Simulation summary

compound; symmetry; case; theory; result
Zr₂TiC₂; C2/m; (010)-oriented surface, film 7.0 angstroms in thickness; DFT-PBEsol; WF 3.8 eV
NiP₂; Pnnm; Ag incorporated on the Ni sublattice, dopant: Ag, 25%; r2SCAN+rVV10; mean density of states in a window of roughly ±0.4 eV centred on EF 0.338 states/eV per atom
Sc3Sb2S; P-3m1; -; optB88-vdW; mean density of states in a window of roughly ±0.2 eV centred on EF 0.368 states/eV per atom
CsNaCuP; P2₁/m; Se incorporated on the P sublattice, 1 out of 8; DFT (r2SCAN); "unit cell dimension a 6.494 Å; b 5.277 Å; c-axis lattice parameter 6.762 Å; average distance from the dopant site to its 2 nearest neighbors 2.369 Å; ΔV_atom/V_atom 0.807 %"
A15 V₃Sb; -; Ga incorporated on the Sb sublattice, 1 out of 8; hybrid DFT (HSE06); energy of substitution 0.4 eV
chalcopyrite ZnGeP₂; -; Nb incorporated on the Zn sublattice, 1 out of 8; hybrid DFT (HSE06); "theoretical HOMO-LUMO gap 0.000 eV; largest local magnetic moment (spin contribution) 0.812 Bohr magnetons"
ZnWO₄; P2₁/c; (010)-oriented surface, film 9.3 angstroms in thickness; DFT (r2SCAN); γ_surf 0.2 J/m2
Ga6NP3As2; P1; -; hybrid DFT (HSE06); theoretical HOMO-LUMO gap 0.071 eV